Calculated properties

Within LAK with a full core hole on r2SCAN geometries, an O atom (neighbours In at 2.12 Å (which has 6 O), In at 2.17 Å (5 O), In at 2.26 Å (6 O), In at 2.27 Å (5 O); 2.76 Å from the defect) at an O vacancy (charge +2; the missing O was bonded to 2 In and 1 Ga; nearest metals In at 2.4 Å, In at 2.5 Å, Ga at 3.0 Å, In at 3.2 Å and Ga at 3.4 Å) in amorphous In-Ga oxide (In:Ga = 3:1) (remark: such values missed their lab check; a learned potential made the glass) is found to have a shift of the onset of the O K-edge absorption (relative to the same atom without the defect) of -0.06 eV and a shift of the centroid of the O K-edge absorption (relative to the same atom without the defect) of 0.09 eV.

A surface Si atom (bonded to H and 2 Si, and to F of the adsorbate; 1.6 Å below the adsorbate-free surface's top heavy atom) beside reacted F2 (split into 2 × F (on Si)) on (NH₂ + H)/Si(100)-(2×1) (one pair per dimer, all NH₂ on one side of the row) (adsorbed at an areal density of 0.85/nm²) was studied in r2SCAN ΔSCF on r2SCAN+rVV10 geometries (remark: other products may be lower), where its core-level Si 2p3/2 binding energy (from the vacuum level of the adsorbate-free surface, calibrated to one measured line) equals 104.70 eV, its core-level Si 2p3/2 binding-energy shift (relative to the substrate's own line) equals 1.45 eV, its initial-state part of the Si 2p3/2 shift (relative to the substrate's own line) equals 0.80 eV and its final-state (screening) part of the Si 2p3/2 shift (relative to the substrate's own line) equals 0.65 eV.

Within r2SCAN-D4/SMD//B3LYP-D4 with 12 explicit outer waters, the aqueous half-reaction [AsO3(OH)]²⁻ + 2 H⁺ + 2 e⁻ ⇌ [AsO2(OH)]²⁻ + H2O (remark: the method's mean absolute error on like measurements is 0.30 V) is found to have a standard reduction potential vs SHE of 0.06 V.

The reaction Hf* + 2 Al(CH3)3(g) → [2 Al in Hf's place, with 2 CH3 adsorbed]* + Hf(CH3)4(g) at a top Hf atom (originally bonded to 5 O) on bare amorphous HfO2 (1.19 nm² cell) was studied in RPBE//r2SCAN+rVV10 (remark: not checked against measurements; one patch of a glass that a learned potential made; the new atom lies far from the old one's site), where its reaction energy of the conversion equals -0.09 eV.